First-principles data

IrO3 (iridium(VI) oxide) in R-3c, rhombohedral | the bands' velocities (r²SCAN, with PBEsol's spin-orbit correction) | r2SCAN plasma energy including any spin-orbit correction 2.45 eV
Ir2ZrHf in Cmcm, orthorhombic | the bands' velocities (r²SCAN, with PBEsol's spin-orbit correction) | r2SCAN plasma energy including any spin-orbit correction 3.98 eV
HfY2N3 in P-3m1, trigonal | the bands' velocities (r²SCAN, with PBEsol's spin-orbit correction) | r2SCAN plasma energy including any spin-orbit correction 5.19 eV
AlW3V4 in Im-3m, cubic, spin-orbit: if heavy | the bands' velocities (r²SCAN, with PBEsol's spin-orbit correction) | r2SCAN plasma energy including any spin-orbit correction 4.34 eV
PbTh2C in P6_3/mmc, hexagonal, spin-orbit: if heavy | the bands' velocities (r²SCAN, with PBEsol's spin-orbit correction) | r2SCAN plasma energy including any spin-orbit correction 3.65 eV
Hg2Sr3 in P4/mbm, tetragonal | the bands' velocities (r²SCAN, with PBEsol's spin-orbit correction) | r2SCAN plasma energy including any spin-orbit correction 2.34 eV
HfCu3Te4 in P-43m, cubic | the bands' velocities (r²SCAN, with PBEsol's spin-orbit correction) | r2SCAN plasma energy including any spin-orbit correction 2.17 eV
SnMo3Nb3Si in R3, rhombohedral | the bands' velocities (r²SCAN, with PBEsol's spin-orbit correction) | r2SCAN plasma energy including any spin-orbit correction 2.98 eV
ZrHf2Sb in Cmcm, orthorhombic | the bands' velocities (r²SCAN, with PBEsol's spin-orbit correction) | r2SCAN plasma energy including any spin-orbit correction 3.55 eV
Al4Hf3C6 in R-3m, rhombohedral | the bands' velocities (r²SCAN, with PBEsol's spin-orbit correction) | r2SCAN plasma energy including any spin-orbit correction 2.62 eV
Y5TeS5 in C2/m | the bands' velocities (r²SCAN, with PBEsol's spin-orbit correction) | r2SCAN plasma energy including any spin-orbit correction 4.03 eV
Nb5Sb4 in I4/m, tetragonal | the bands' velocities (r²SCAN, with PBEsol's spin-orbit correction) | r2SCAN plasma energy including any spin-orbit correction 2.62 eV
Hf2ZnN in Cmcm | the bands' velocities (r²SCAN, with PBEsol's spin-orbit correction) | r2SCAN plasma energy including any spin-orbit correction 3.37 eV
rock-salt tin monophosphide in Fm-3m, cubic | the bands' velocities (r²SCAN, with PBEsol's spin-orbit correction) | r2SCAN plasma energy including any spin-orbit correction 8.80 eV
Ir3ScB in Pm-3m, cubic | the bands' velocities (r²SCAN, with PBEsol's spin-orbit correction) | r2SCAN plasma energy including any spin-orbit correction 4.01 eV
PtTe in R-3m, rhombohedral | the bands' velocities (r²SCAN, with PBEsol's spin-orbit correction) | r2SCAN plasma energy including any spin-orbit correction 5.43 eV